DFT results

Task: estimate the TM result for HfZr3O8 (space group P422) (remark: doubtful: it includes the strain energy of another functional's geometry).
Answer: mixing enthalpy with respect to P4/nbm ZrO₂ and P4/nbm HfO₂ 1.956 meV atom⁻¹